- Al0.4375Ga0.5625N/Al0.0625Ga0.9375N on GaN(10−10): HSE06 + SOC (remark: this method failed a lab check: barrier for holes) valence band offset (Al₀.₄₃₇₅Ga₀.₅₆₂₅N relative to Al₀.₀₆₂₅Ga₀.₉₃₇₅N) -0.212 eV
- Hg0.4375Mg0.5625Te/InSb on InSb(110): HSE06 + SOC valence band offset (Hg₀.₄₃₇₅Mg₀.₅₆₂₅Te relative to InSb) -0.795 eV, computed bandgap of Hg₀.₄₃₇₅Mg₀.₅₆₂₅Te 1.295 eV, computed bandgap of InSb 0.077 eV
- K₀.₅Ag₀.₅Ta₀.₇₅Nb₀.₂₅O₃/LaScₓIn₁₋ₓO₃ (x = 0.75) heterostructure grown on LaSc₀.₇₅In₀.₂₅O₃(001): a dielectric-dependent hybrid + SOC valence band offset (K₀.₅Ag₀.₅Ta₀.₇₅Nb₀.₂₅O₃ relative to LaSc₀.₇₅In₀.₂₅O₃) 0.316 eV, computed bandgap of K₀.₅Ag₀.₅Ta₀.₇₅Nb₀.₂₅O₃ 3.153 eV, computed bandgap of LaSc₀.₇₅In₀.₂₅O₃ 6.370 eV
- PbZrₓHf₁₋ₓO₃ (x = 0.25)/SrₓPb₁₋ₓSnO₃ (x = 0.5) heterostructure grown on PbZr₀.₅Hf₀.₅O₃(001): a dielectric-dependent hybrid + SOC valence band offset (PbZr₀.₂₅Hf₀.₇₅O₃ relative to Sr₀.₅Pb₀.₅SnO₃) 0.358 eV, computed bandgap of PbZr₀.₂₅Hf₀.₇₅O₃ 3.446 eV, computed bandgap of Sr₀.₅Pb₀.₅SnO₃ 3.132 eV